First-principles data

We ran DFT (PBEsol) on cubic mercuric telluride in F-43m, cubic ((001) plane strained biaxially by +2.4%, remaining dimensions unchanged) and found that its lowest optical phonon frequency at Γ (imaginary shown as negative) is 96.69 cm-1.

When aluminium niobate (AlNbO4) in Cmmm, orthorhombic is calculated with DFT (r2SCAN), the lowest optical phonon frequency at Γ (imaginary shown as negative) is -62.37 cm-1, the average high-frequency dielectric constant is 4.706 and the zero-frequency electronic refractive index (directional average) is 2.169.

When ordered Pt4CoZn0.5Hg0.5 in I4/mmm, tetragonal is calculated with DFT (PBEsol), the lowest optical phonon frequency at Γ (imaginary shown as negative) is 54.41 cm-1.

When SrCaCdAsSb in Cmc2_1, orthorhombic (+1% strain applied along the [100] axis) is calculated with DFT (r2SCAN), the lowest optical phonon frequency at Γ (imaginary shown as negative) is 50.36 cm-1.

When barium hexafluorotitanate (BaTiF6) in Fm-3m, cubic is calculated with HSEsol, the lowest optical phonon frequency at Γ (imaginary shown as negative) is 15.43 cm-1.

When Rb2HgBi in Cmcm is calculated with MACE-MPA-0 (machine-learned potential) (remark: doubtful: it relaxed to a cell whose proportions differ from the given one's by over 8%), the lowest optical phonon frequency at Γ (imaginary shown as negative) is -25.47 cm-1.

We ran MACE-MPA-0 (machine-learned potential) on LaZnSbN in R3m, rhombohedral and found that its lowest optical phonon frequency at Γ (imaginary shown as negative) is 59.95 cm-1.

We ran hybrid DFT (HSE06) on ScMo2Al4 in I4/mmm, tetragonal and found that its lowest optical phonon frequency at Γ (imaginary shown as negative) is 134.1 cm-1.